DFT results

crystal  symmetry  theory  E_f [eV per atom]  experiment
Ba2AgIO6  Fm-3m  r²SCAN+rVV10  -1.73  -
Y3Rh2Cu2Zn4  Immm  DFT-r2SCAN  -0.48  -
B2SeS  P2/m  r²SCAN+rVV10  -0.34  -
Hf3PtGa5  P-62m  DFT-r2SCAN  -0.61  -
B27-titanium monoboride  -  DFT-r2SCAN  -0.89  formation enthalpy = -160.25 kJ/mol (298 K)
Ti6CP2  C2/m  DFT-r2SCAN  -1.03  -
RaAl2Ge2  P4/nmm  DFT-r2SCAN  -0.29  -
Ni5Cu2  C2/m  DFT-r2SCAN  0.03  -